Calculations on a pair made of a nitrogen-on-oxygen substitution and a vacancy on the oxygen sublattice in alpha-Al₂O₃ (R-3c, rhombohedral) (q = -1) with DFT-r2SCAN (remark: such values missed their lab check) yield an O 1s initial-state CLS (binding-energy scale, perfect-crystal reference) of one atom at a distance of 3.5 Å from the defect centre of -0.35 eV, an O 1s initial-state CLS (binding-energy scale, perfect-crystal reference) of one atom at a distance of 3.6 Å from the defect centre of -0.34 eV and an O 1s initial-state CLS (binding-energy scale, perfect-crystal reference) of one atom at a distance of 4.0 Å from the defect centre of -0.53 eV. With DFT-r2SCAN, we obtain for a pair made of an aluminum-on-zirconium substitution and a vacancy on the oxygen sublattice in HfZrO₄ (Pc, monoclinic) (polar orthorhombic phase, alternating Hf/Zr (001) layers, charge state -1, O site coordinated by 2 Hf (2.12–2.24 Å) and 2 Zr (2.15–2.26 Å)) (remark: such values missed their lab check) an O 1s initial-state CLS (binding-energy scale, perfect-crystal reference) of one atom at a distance of 1.7 Å from the defect centre of -0.56 eV, an O 1s initial-state CLS (binding-energy scale, perfect-crystal reference) of one atom at a distance of 1.8 Å from the defect centre of -0.40 eV, an O 1s initial-state CLS (binding-energy scale, perfect-crystal reference) of one atom at a distance of 2.0 Å from the defect centre of -0.42 eV, an O 1s initial-state CLS (binding-energy scale, perfect-crystal reference) of one atom at a distance of 2.8 Å from the defect centre of -0.26 eV, an oxygen 1s initial-state core-level shift (CLS) in binding energy with respect to the pristine crystal, for the one atom with the lower value among 2 inequivalent types 2.9 Å from the center of the defect of -0.35 eV and an O 1s BE(defective) − BE(pristine), initial state only, single atom, higher-valued of 2 kinds of site at 2.9 Å from the defect centre of -0.09 eV. With DFT-r2SCAN, we obtain for a pair made of an indium-on-hafnium substitution and a vacancy on the oxygen sublattice in m-HfO₂ (net charge +1, at the O lattice position having 3 Hf atoms 2.04 to 2.14 Å away) (remark: such values missed their lab check) an initial-state ΔE_B(O 1s) w.r.t. perfect crystal (one atom at r = 3.1 Å from defect center, 2nd highest value of 3 site types at this r) of 0.24 eV, an initial-state O 1s core-level binding-energy shift relative to the perfect crystal (single atom 3.1 Å from the defect center, highest value among 3 inequivalent sites at that distance) of 0.41 eV, an oxygen 1s initial-state core-level shift (CLS) in binding energy with respect to the pristine crystal, for the one atom with the lower value among 2 inequivalent types 3.2 Å from the center of the defect of -0.08 eV, an O 1s BE(defective) − BE(pristine), initial state only, single atom, higher-valued of 2 kinds of site at 3.2 Å from the defect centre of 0.76 eV, an O 1s initial-state CLS (binding-energy scale, perfect-crystal reference) of one atom at a distance of 3.3 Å from the defect centre of 0.23 eV and an O 1s initial-state CLS (binding-energy scale, perfect-crystal reference) of one atom at a distance of 4.1 Å from the defect centre of 0.18 eV. Calculations on C on O's site next to C on O's site in monoclinic ZrO2 (P21/c) (charge +2, on the O site with 3 Zr at 2.05 to 2.16 Å) with DFT-r2SCAN (remark: such values missed their lab check) yield an initial-state ΔE_B(O 1s) w.r.t. perfect crystal (one atom at r = 3.2 Å from defect center, 2nd highest value of 3 site types at this r) of 0.54 eV, an initial-state O 1s core-level binding-energy shift relative to the perfect crystal (single atom 3.2 Å from the defect center, highest value among 3 inequivalent sites at that distance) of 0.76 eV, an O 1s initial-state CLS (binding-energy scale, perfect-crystal reference) of one atom at a distance of 3.6 Å from the defect centre of 0.48 eV, an O 1s initial-state CLS (binding-energy scale, perfect-crystal reference) of one atom at a distance of 3.9 Å from the defect centre of 0.73 eV and an O 1s initial-state CLS (binding-energy scale, perfect-crystal reference) of one atom at a distance of 4.0 Å from the defect centre of 0.58 eV. With DFT-r2SCAN, we obtain for a pair made of a tin-on-indium substitution and a vacancy on the gallium sublattice in InGaZnO₄ (P2/m, monoclinic) (Ga and Zn arranged in rows, -2 charge state, 6-fold oxygen-coordinated In site, bond lengths 2.17 to 2.23 Å) (remark: such values missed their lab check) an O 1s initial-state CLS (binding-energy scale, perfect-crystal reference) of one atom at a distance of 1.0 Å from the defect centre of -1.06 eV, an O 1s initial-state CLS (binding-energy scale, perfect-crystal reference) of one atom at a distance of 2.3 Å from the defect centre of -1.83 eV, an initial-state O 1s BE shift vs. the perfect crystal (avg. of 2 atoms, 2.5 Å from defect center) of -0.12 eV, an initial-state O 1s BE shift vs. the perfect crystal (avg. of 2 atoms, 3.0 Å from defect center) of -0.25 eV, an initial-state O 1s BE shift vs. the perfect crystal (avg. of 2 atoms, 3.3 Å from defect center) of -1.83 eV and an O 1s initial-state CLS (binding-energy scale, perfect-crystal reference) of one atom at a distance of 3.8 Å from the defect centre of -0.06 eV. Calculations on a pair made of a hafnium-on-silicon substitution and a vacancy on the silicon sublattice in alpha-quartz SiO₂ (P3₂21, trigonal) (q = 0) with DFT-r2SCAN (remark: such values missed their lab check) yield an O 1s initial-state CLS (binding-energy scale, perfect-crystal reference) of one atom at a distance of 3.8 Å from the defect centre of 0.35 eV, an O 1s initial-state CLS (binding-energy scale, perfect-crystal reference) of one atom at a distance of 3.9 Å from the defect centre of 0.16 eV and a Si 2p initial-state CLS (binding-energy scale, perfect-crystal reference) of one atom at a distance of 4.0 Å from the defect centre of -0.35 eV. Calculations on a pair made of a fluorine-on-oxygen substitution and fluorine at an interstitial site in bixbyite In₂O₃ (Ia-3, cubic) (q = 0) with DFT-r2SCAN (remark: such values missed their lab check) yield an O 1s initial-state CLS (binding-energy scale, perfect-crystal reference) of one atom at a distance of 3.3 Å from the defect centre of -0.33 eV, an O 1s initial-state CLS (binding-energy scale, perfect-crystal reference) of one atom at a distance of 3.4 Å from the defect centre of -0.04 eV, an O 1s initial-state CLS (binding-energy scale, perfect-crystal reference) of one atom at a distance of 3.5 Å from the defect centre of 0.13 eV, an O 1s initial-state CLS (binding-energy scale, perfect-crystal reference) of one atom at a distance of 3.9 Å from the defect centre of -0.05 eV, an O 1s initial-state CLS (binding-energy scale, perfect-crystal reference) of one atom at a distance of 4.0 Å from the defect centre of 0.00 eV and an O 1s initial-state CLS (binding-energy scale, perfect-crystal reference) of one atom at a distance of 5.1 Å from the defect centre of 0.19 eV. Calculations on carbon at an interstitial site in beta-Ga₂O₃ (net charge 0, at the O lattice position having 3 Ga atoms 1.84 to 1.94 Å away) with DFT-r2SCAN (remark: such values missed their lab check) yield an O 1s BE(defective) − BE(pristine), initial state only, single atom, higher-valued of 2 kinds of site at 3.0 Å from the defect centre of 0.09 eV, an O 1s initial-state CLS (binding-energy scale, perfect-crystal reference) of one atom at a distance of 3.1 Å from the defect centre of 0.08 eV, an O 1s initial-state CLS (binding-energy scale, perfect-crystal reference) of one atom at a distance of 3.2 Å from the defect centre of 0.16 eV, an O 1s initial-state CLS (binding-energy scale, perfect-crystal reference) of one atom at a distance of 3.6 Å from the defect centre of -0.19 eV, an O 1s initial-state CLS (binding-energy scale, perfect-crystal reference) of one atom at a distance of 3.9 Å from the defect centre of 0.17 eV and an O 1s initial-state CLS (binding-energy scale, perfect-crystal reference) of one atom at a distance of 4.7 Å from the defect centre of 0.16 eV.